Relaxed structures from a DFT study of the aqueous equilibrium [Ta(C5H7O2)(OH)4] + C5H8O2 ⇌ [TaO(C5H7O2)2(OH)] + 2 H2O; ligand, in any protonation state: acetylacetonate

They can include metastable forms and fragments. Learned potentials proposed many of the starting structures.

A dissolved species (10 C, 15 H, 6 O and 1 Ta atoms, singlet), relaxed in B3LYP-D4 in a continuum of water:
32
pbc="F F F"
Ta 0.726 -1.419 -1.053
C 2.205 -2.026 3.027
C 1.174 -1.6 2.031
O 1.483 -1.844 0.787
C -0.013 -0.998 2.425
C -1.058 -0.64 1.533
C -2.329 -0.046 2.066
O -0.98 -0.805 0.276
H 2.391 -3.107 2.917
H 3.156 -1.512 2.807
H 1.898 -1.808 4.057
H -0.17 -0.83 3.489
H -2.32 0.054 3.158
H -3.178 -0.678 1.758
H -2.479 0.943 1.604
C -1.66 1.08 -3.773
C -0.69 0.841 -2.661
O -0.346 -0.395 -2.476
C -0.187 1.892 -1.891
C 0.793 1.718 -0.898
C 1.355 2.886 -0.153
O 1.267 0.566 -0.585
H -1.235 0.692 -4.713
H -1.901 2.144 -3.887
H -2.582 0.509 -3.575
H -0.53 2.902 -2.109
H 0.922 3.837 -0.485
H 2.449 2.908 -0.286
H 1.163 2.747 0.924
O 2.189 -1.839 -1.966
O -0.309 -3.045 -1.356
H -1.204 -3.127 -0.991

A dissolved species (10 C, 17 H, 7 O and 1 Ta atoms, singlet), relaxed in B3LYP-D4 in a continuum of water:
35
pbc="F F F"
Ta 0.289 0.095 -1.894
C 1.282 -3.86 -0.169
C 1.241 -2.364 -0.166
O 0.966 -1.816 -1.305
C 1.507 -1.633 0.991
C 1.625 -0.233 0.969
C 2.071 0.526 2.181
O 1.391 0.464 -0.079
H 1.548 -4.267 0.814
H 2.01 -4.203 -0.922
H 0.295 -4.245 -0.475
H 1.731 -2.167 1.913
H 2.971 1.111 1.934
H 1.282 1.245 2.458
H 2.281 -0.135 3.03
C -1.262 3.811 0.178
C -1.13 2.341 -0.097
O -0.398 2.025 -1.094
C -1.798 1.406 0.719
C -1.787 0.031 0.484
C -2.584 -0.912 1.33
O -1.107 -0.52 -0.464
H -1.92 4.018 1.03
H -0.261 4.227 0.376
H -1.65 4.315 -0.722
H -2.398 1.781 1.546
H -3.279 -1.477 0.689
H -3.147 -0.389 2.113
H -1.9 -1.644 1.791
O 1.65 1.333 -2.555
O 0.663 -0.881 -3.582
O -1.331 0.47 -2.968
H 1.846 2.109 -2.008
H 1.284 -1.618 -3.49
H -1.983 1.053 -2.554

A dissolved species (10 C, 17 H, 7 O and 1 Ta atoms, singlet), relaxed in B3LYP-D4 in a continuum of water:
35
pbc="F F F"
Ta -0.64 -1.571 2.033
C 1.975 -2.154 -1.54
C 0.694 -1.848 -0.827
O 0.696 -2.034 0.444
C -0.432 -1.396 -1.532
C -1.678 -1.183 -0.928
C -2.875 -0.794 -1.738
O -1.874 -1.311 0.339
H 2.77 -1.504 -1.142
H 2.269 -3.195 -1.328
H 1.89 -2.008 -2.624
H -0.351 -1.266 -2.61
H -3.247 0.18 -1.379
H -3.68 -1.528 -1.575
H -2.646 -0.727 -2.809
C -1.747 2.035 0.916
C -0.328 1.589 0.754
O 0.07 0.536 1.355
C 0.574 2.333 -0.052
C 1.893 1.945 -0.233
C 2.859 2.688 -1.086
O 2.385 0.867 0.347
H -1.958 2.944 0.339
H -1.946 2.219 1.983
H -2.42 1.225 0.599
H 0.222 3.233 -0.552
H 3.731 2.985 -0.481
H 2.4 3.576 -1.534
H 3.23 2.02 -1.882
O -1.115 -3.232 2.398
O 0.938 -1.349 3.18
O -1.953 -0.565 3.09
H 1.648 0.452 0.883
H 1.302 -2.118 3.642
H -2.658 -1.044 3.549

A dissolved species (10 C, 17 H, 7 O and 1 Ta atoms, singlet), relaxed in B3LYP-D4 in a continuum of water:
35
pbc="F F F"
Ta -0.983 -1.463 1.976
C 2.577 -1.676 -0.702
C 1.113 -1.666 -0.389
O 0.8 -1.742 0.856
C 0.158 -1.582 -1.413
C -1.223 -1.616 -1.176
C -2.201 -1.652 -2.31
O -1.731 -1.628 0.006
H 3.031 -0.765 -0.277
H 3.055 -2.537 -0.208
H 2.769 -1.708 -1.781
H 0.506 -1.547 -2.444
H -2.799 -2.576 -2.238
H -1.703 -1.613 -3.286
H -2.9 -0.806 -2.213
C -2.118 1.66 -0.214
C -0.728 1.533 0.327
O -0.469 0.682 1.237
C 0.307 2.359 -0.195
C 1.618 2.259 0.233
C 2.728 3.087 -0.312
O 1.985 1.404 1.174
H -2.156 1.181 -1.206
H -2.376 2.72 -0.358
H -2.845 1.17 0.444
H 0.064 3.087 -0.967
H 3.207 3.648 0.507
H 2.369 3.786 -1.078
H 3.497 2.426 -0.746
O -1.237 -3.151 2.426
O 0.142 -0.835 3.46
O -2.69 -0.651 2.501
H 1.17 0.899 1.455
H 0.478 -1.472 4.106
H -3.415 -1.216 2.804

A dissolved species with 12 outer waters (10 C, 39 H, 18 O and 1 Ta atoms, singlet), relaxed in B3LYP-D4 in a continuum of water:
68
pbc="F F F"
Ta -1.014 -0.853 0.528
C -0.054 -0.753 4.794
C -0.836 -0.322 3.596
O -0.577 -0.981 2.503
C -1.771 0.704 3.66
C -2.603 1.085 2.581
C -3.645 2.143 2.777
O -2.525 0.549 1.424
H -0.218 -1.829 4.967
H 1.02 -0.619 4.585
H -0.329 -0.186 5.692
H -1.912 1.207 4.615
H -3.603 2.585 3.78
H -4.642 1.699 2.616
H -3.514 2.927 2.015
C -2.209 1.189 -3.173
C -1.504 1.091 -1.86
O -1.603 -0.052 -1.261
C -0.775 2.159 -1.334
C -0.019 2.065 -0.153
C 0.811 3.212 0.325
O 0.021 0.995 0.559
H -1.799 0.426 -3.856
H -2.103 2.183 -3.625
H -3.275 0.954 -3.029
H -0.749 3.093 -1.891
H 0.652 4.114 -0.277
H 1.874 2.925 0.279
H 0.576 3.415 1.382
O 0.412 -1.806 0.011
O -2.408 -2.171 0.362
H -3.354 -1.976 0.089
O 2.583 -2.079 1.747
H 1.845 -2.063 1.096
H 3.409 -2.035 1.209
O -4.818 -1.645 -0.641
H -4.563 -1.846 -1.573
H -4.836 -0.66 -0.592
O -3.833 -2.289 -3.172
H -3.081 -2.819 -2.813
H -3.424 -1.478 -3.513
O 5.267 -3.168 -1.949
H 6.087 -2.947 -2.416
H 4.539 -2.852 -2.544
O -1.888 -3.766 -1.881
H -0.979 -3.592 -2.169
H -1.981 -3.267 -1.037
O 4.945 -1.664 0.355
H 4.696 -0.757 0.074
H 5.073 -2.177 -0.478
O 3.813 0.836 -0.156
H 3.327 0.898 0.702
H 4.044 1.756 -0.415
O 4.401 3.442 -0.918
H 5.265 3.543 -1.348
H 3.763 3.755 -1.578
O 2.014 -0.438 -1.821
H 2.662 0.044 -1.252
H 1.444 -0.928 -1.187
O 2.352 0.649 2.191
H 1.485 0.816 1.774
H 2.439 -0.334 2.158
O 3.147 -2.289 -3.418
H 2.739 -1.579 -2.85
H 3.373 -1.85 -4.252
O -4.561 1.096 -0.389
H -3.817 0.985 0.246
H -5.259 1.529 0.124

A dissolved species with 12 outer waters (10 C, 39 H, 18 O and 1 Ta atoms, singlet), relaxed in B3LYP-D4 in a continuum of water:
68
pbc="F F F"
Ta -0.73 -0.055 0.784
C 0.27 -0.095 5.042
C -0.593 0.272 3.878
O -0.185 -0.191 2.727
C -1.738 1.042 4.03
C -2.612 1.38 2.966
C -3.856 2.171 3.231
O -2.398 1.033 1.761
H 0.34 -1.194 5.109
H 1.291 0.283 4.869
H -0.119 0.308 5.985
H -1.995 1.381 5.032
H -3.979 2.419 4.292
H -4.727 1.593 2.881
H -3.824 3.097 2.634
C -2.445 2.075 -2.67
C -1.61 1.955 -1.438
O -1.53 0.762 -0.929
C -0.949 3.056 -0.896
C -0.093 2.973 0.217
C 0.678 4.161 0.694
O 0.085 1.882 0.868
H -2.001 1.455 -3.467
H -2.52 3.113 -3.014
H -3.45 1.67 -2.47
H -1.063 4.019 -1.39
H 0.457 5.061 0.108
H 1.755 3.935 0.632
H 0.446 4.339 1.757
O 0.755 -0.81 0.109
O -1.946 -1.546 0.673
H -2.933 -1.402 0.737
O 1.313 0.235 -2.532
H 1.034 -0.094 -1.653
H 2.154 0.705 -2.343
O -2.214 -1.394 -2.765
H -1.876 -0.677 -2.197
H -1.91 -2.217 -2.313
O 2.505 -2.144 -3.341
H 3.434 -1.931 -3.103
H 2.033 -1.293 -3.173
O 5.001 -1.206 -2.421
H 5.799 -1.145 -2.967
H 4.705 -0.276 -2.267
O 3.818 1.172 -1.716
H 4.204 2.06 -1.692
H 3.657 0.907 -0.767
O 1.393 -3.19 -1.042
H 1.805 -2.911 -1.897
H 1.2 -2.333 -0.584
O -1.382 -3.528 -1.199
H -1.597 -2.925 -0.451
H -0.398 -3.521 -1.225
O 3.394 -4.227 0.481
H 3.741 -5.015 0.036
H 2.646 -3.914 -0.092
O 5.007 -1.983 0.281
H 5.095 -1.807 -0.681
H 4.481 -2.815 0.344
O 3.287 0.143 0.713
H 2.384 -0.208 0.539
H 3.883 -0.643 0.644
O -4.542 -0.891 0.706
H -4.695 -0.855 -0.274
H -4.35 0.024 0.969
O -4.824 -0.975 -2.015
H -3.902 -1.151 -2.336
H -5.064 -0.121 -2.407
